{"compound": "ScHf2Ru9", "space_group": "R-3m", "system": "on the lattice of ScHf2Fe9", "method": "OFR2", "density of states within about 0.4 eV of the Fermi energy [states/eV per atom]": 1.051}